vacancy-ordered double perovskite Cs2TiCl6 by PBEsol => lowest optical phonon at the zone centre (negative if imaginary) 49.35 cm⁻¹